Calculated properties

PBE+D3 gives InP3O9 (space group Cc) a me* of 0.79 m0. PBEsol predicts that YAlTaNbO8 (space group P2) has a me* of 3.72 m0. PBEsol+U predicts that the point defect Fe_Mo (site 1 of 4) in Mo4S7Te (space group Pm, no. 6) (Fe doping level: 25%) (remark: doubtful: the moment doesn't fit the electron count, so bands are partly filled on this k-mesh) has a total spin moment per cell of 2.228 μB and a largest atomic spin magnetic moment of 2.836 μB. vdW-DF-C09 predicts that a (11-20) slab of WC-type molybdenum phosphide (film 11.2 angstroms in thickness) (remark: doubtful: it includes the strain energy of another functional's geometry) has a γ_surf of 2.97 J m-2.